Calculated properties

the reaction SiHSiH* → 2 SiH* on Ru(10-15) / r2SCAN+rVV10//rev-vdW-DF2 (remark: the same calculation in rev-vdW-DF2 missed its lab check; an adsorbate has partly split) / forward activation barrier from the adsorbed reactant: 1.00 eV
O₂(ads) → 2 O(ads) on mixed-terminated (Al/Ir) IrAl(110) / rev-vdW-DF2 (remark: not checked against measurements) / reaction energy at infinite separation of the adsorbed species: -4.30 eV
alpha-quartz silicon(IV) oxide, Fᵢ, in the q = -1 charge state / DFT (r2SCAN) (remark: such values missed their lab check; the frozen core may make Si's shifts 10 to 20% too large) / Si 2p E_B(defective) − E_B(pristine) in the initial-state picture for an atom 1.7 Å from the defect centre: -1.26 eV / initial-state Si 2p core-level binding-energy shift relative to the perfect crystal (single atom 2.8 Å from the defect center, lower value of the 2 inequivalent sites at that distance): -1.10 eV / initial-state ΔE_B(Si 2p) w.r.t. perfect crystal (one atom at r = 2.8 Å from defect center, higher-valued of 2 site types at this r): -0.73 eV / Si 2p E_B(defective) − E_B(pristine) in the initial-state picture for an atom 2.9 Å from the defect centre: -1.08 eV / Si 2p E_B(defective) − E_B(pristine) in the initial-state picture for an atom 3.0 Å from the defect centre: -0.77 eV / Si 2p E_B(defective) − E_B(pristine) in the initial-state picture for an atom 3.3 Å from the defect centre: -0.77 eV
clean RuAl(110) surface, C atom (bonded to H, 2 C and Ru; C-C 1.42 to 1.43 Å, C-Ru 2.22 Å; one of 3 alike) of intact adsorbed Ru(EtCp)2, coverage 1.00 × 10¹⁴ cm⁻² / r2SCAN ΔSCF on r2SCAN+rVV10 geometries (remark: not checked against measurements; partly dissociated, with a bond stretched by over 18%; at best metastable, as a reacted form is lower) / initial-state part of the C 1s shift (relative to C bonded to H, 2 C and Ru in gaseous Ru(EtCp)2, 1.43, 1.43 and 2.18 Å from its heavy neighbours, after adding the adsorbate-free surface's work function): 1.85 eV
amorphous phase of In-Ga-Zn-O with 2:2:1 cation stoichiometry, O atom (bonded to 2 Ga and 1 Zn; 2.99 Å from the defect) at interstitial H (charge -1; as H on metal; nearest metals In at 1.8 Å, Ga at 1.9 Å, Zn at 3.3 Å, In at 3.4 Å and In at 3.4 Å) / HSE06 on r2SCAN geometries (remark: such values missed their lab check; a learned potential made the glass; usually not the lowest form at this charge; includes a lasting rearrangement of the glass) / electric quadrupole coupling constant C_Q of the O-17 nucleus: 5.51 MHz
AlH(CH₃)₂Br* + TiBr₃* ⟶ Al(CH₃)₂Br* + TiHBr₃* step at the Al-terminated γ-TiAl (110) slab / harmonic transition-state theory on optB88-vdW//rev-vdW-DF2 (remark: the same calculation in rev-vdW-DF2 missed its lab check on barriers; close to its periodic image, so may depend on the cell's size; the barrier may be far too high, as the path may not begin at the reactant's lowest pose; only an estimate, as no saddle converged) / lg(k_rev/s⁻¹) at 300 °C, site-normalised, unit coverages: 4.5
the gas-phase dissociative electron attachment e⁻ + SnCl2(OiPr) → SnCl2⁻ + OiPr / ωB97M-V//ωB97X-D3(BJ) (remark: not checked against measurements) / reaction threshold energy from thermochemistry at 0 K: -0.21 eV
Ta₅B₆ (space group #65), relaxed using the r2SCAN functional, a the shortest axis and b the longest / DFT (r2SCAN) / mean Fermi velocity v_F: 7.29 ×10⁵ m/s
Al(CH3)2Cl/Ti(0001) (clean surface), adsorbed without dissociation, 0.84/nm² / r2SCAN+rVV10 (remark: this method missed its lab check; the slab's magnetism is unchecked; the slab's magnetism is probably much exaggerated; at best metastable, as a reacted form is lower in r2SCAN+rVV10) / adsorption energy referenced to half a gas-phase [AlMe2Cl]2 molecule: -1.55 eV
zinc-blende AlAs (space group F-43m), Ru on Al's site / r2SCAN with HSE06 band edges / ZPL position for electron capture by a center of charge +1: 1.07 eV / lattice relaxation energy for electron capture by the +1 charge state: 0.23 eV / mean energy of the phonons coupled to electron capture by a center of charge +1: 33 meV / lower limit of the Huang-Rhys parameter for electron capture at q = +1: 7.1 / classical energy barrier to non-radiative electron capture by the defect in charge state +1: 0.77 eV / FWHM at room temperature of the luminescence from electron capture by a centre of charge +1: 0.27 eV
the reaction MoO2(acac)2* → MoO2(CH3C(O)CHC(CH2)O)(acac)* + H* on Mo(321), acac: acetylacetonate / optB88-vdW//rev-vdW-DF2 (remark: the same calculation in rev-vdW-DF2 missed its lab check) / forward activation barrier from the adsorbed reactant: 0.19 eV / saddle-point energy with respect to the gaseous reactant: -6.35 eV
β-trisilicon tetranitride (space group #176), Ge_N, N site, CN = 3 (Si), d_avg = 1.74 Å, M = 0 μB (q = +3), 1 μB (q = +2), metastable at q = +2 / HISS (remark: it has rearranged away from the named sites; one charge is never the lowest (negative U); such barriers missed their lab check, and real ones can be far lower) / hole capture barrier E_b (classical, CCD, initial charge state q = +2): 0.02 eV / Marcus barrier for valence-band hole capture by the +2 charge state: 0.00 eV
hydroxylated rutile SnO2(110), with 4.7 terminal OH and 4.7 bridging OH per nm², after adsorbing 0.8 HCl per nm², 1.29 nm² cell / r2SCAN+rVV10 (remark: sensitive to the slab's thickness) / mean net atomic charge (Bader) before modification, surface Sn that gains 1 added Cl neighbors: 2.60 e / mean net atomic charge (Bader) after modification, surface Sn with 1 added Cl neighbors: 2.54 e / average backbond length to O before the modification for surface Sn bound to 1 of the added Cl (intact backbonds only): 2.078 Å / mean interatomic distance along intact Sn–O back bonds in the modified surface, for surface Sn binding 1 added Cl: 2.067 Å
monoclinic gallium sesquioxide, Hᵢ-Hᵢ complex, charge 0, atom: O with 3 Ga at 1.83 to 1.94 Å, 1.9 Å from the defect / DFT (r2SCAN) / QTAIM atomic charge of O in the ground state: -1.30 e / Bader charge difference Δq of O (defective minus pristine crystal): 0.00 e
amorphous In-Ga-Zn oxide (In:Ga:Zn = 3:1:2), O atom (bonded to 4 In at 2.13 to 2.39 Å), defect-free, quenched sample 1 / r2SCAN with semicore states (remark: such values missed their lab check; a learned potential made the glass) / electric quadrupole coupling constant C_Q of the O-17 nucleus: -2.11 MHz
gas-phase reaction TeMe(vinyl) → TeMe + vinyl / PBE0-D3(BJ) (remark: not checked against measurements; spin-orbit coupling is treated only roughly) / bond dissociation energy at 298 K (as an enthalpy): 257.4 kJ/mol / ΔS_rxn at 298 K and 1 bar: 165 J/(mol K)
the aqueous cleavage of the Ge-H bond of GeH(GeH3)(OH)-H (a cluster model of germanium) by HF, 3 further explicit waters, etchant at 1 mol/L, direct path with no adduct / LC-ωPBE-D3(BJ)/SMD//B3LYP-D4 (remark: this method missed its lab check; the change with temperature is unreliable; ωB97M-V's barriers for Ge and SiGe are far above those from measured etch rates) / log10 k (Eyring, per bond, k in s⁻¹, 80 °C, 1 M etchant): -7.4
amorphous InGaZnO₄ with a low mass density of 4.75 g cm⁻³, O atom (of a hydroxyl; neighbours Zn at 2.21 Å (which has 4 O), In at 2.26 Å (6 O), In at 2.43 Å (6 O); H at 0.973 Å; 0.97 Å from the defect) at interstitial H (charge +1; as a hydroxyl; nearest metals Zn at 2.6 Å, In at 2.6 Å, In at 2.7 Å, Ga at 3.3 Å and Ga at 3.6 Å) / DFT (r2SCAN) (remark: not checked against measurements; a learned potential made the glass; includes a lasting rearrangement of the glass; without the cell's charged background, about 0.2 eV higher per unit of positive charge; with the core hole its sign may differ) / initial-state contribution to the O 1s binding energy shift from the average over O atoms in the defect-free film: 1.06 eV / initial-state O 1s core-level binding energy shift relative to the same atom in the defect-free structure: 1.36 eV
gas-phase dissociation TiCl2(NEt2) → TiCl2 + NEt2 / ωB97M-V//ωB97X-D3(BJ) (remark: not checked against measurements) / bond dissociation energy (BDE) at 0 K: 3.30 eV
gas-phase dissociative ionization e⁻ + ZrCl2(OMe) → ZrCl(OMe) + Cl⁺ + 2 e⁻ / CCSD(T)//ωB97X-D3(BJ) (remark: not checked against measurements; a ground state's spin is unsure) / reaction threshold energy from thermochemistry at 0 K: 18.31 eV
H-covered 4H-SiC(0001̄) with bilayer steps, apart from the reacting sites, reaction Si2H6(g) → SiH3* + SiH3* (dissociative adsorption; SiH3 goes to the C atom and SiH3 to the Si atom) at an atom of a step's edge and a top atom bonded to it (bare Si and bare C), 2.62 nm² supercell / rev-vdW-DF2//r2SCAN+rVV10 (remark: r2SCAN+rVV10 missed its lab check on barriers) / activation energy from the adsorbed state: 0.02 eV / TS energy vs. separated reactants: -0.52 eV / overall activation energy, largest rise from any state to a later one: 0.02 eV
Ce-doped polar orthorhombic ZrO₂ (Pca2₁) with Ce on 6.25% of cation sites, +1% biaxially strained (001) film, disorder represented by a single Zr₃₀Ce₂O₆₄ SQS, concerted polarization flip along the tetragonal pathway / DFT-LDA (remark: not checked against measurements) / energy barrier to polarisation reversal, ΔE_b: 33.0 meV per formula unit / energy offset of the reversed-polarization state from the starting state, without dopant migration: 2.5 meV per formula unit / spontaneous polarization P_s (half the switched charge along c): 50.5 μC/cm²
amorphous TiO2 with 4.1 OH per nm², reaction O-H* + Ru(EtCp)2 → O-Ru(EtCp)* + EtCpH (Ru(EtCp)2 = bis(ethylcyclopentadienyl)ruthenium) at a full inhibitor layer of aniline (bound by aniline + OH* → C6H6N* + H2O; 2.7 per nm²), 1.46 nm² cell, gas at 10 Pa / transition-state theory on r2SCAN+rVV10 (remark: not checked against measurements; one patch of a glass that a learned potential made; with estimated vibrations) / log10(A / s⁻¹) for the reaction from the adsorbed state at 250 °C: 12.7 / log10 of the surface reaction rate constant relative to the adsorbed state, k in s⁻¹, T = 250 °C: -12.0
gas-phase reaction NBr → N + Br / ωB97M(2)//PBE0-D3(BJ) (remark: not checked against measurements) / bond dissociation energy at 298 K (as an enthalpy): 199.3 kJ/mol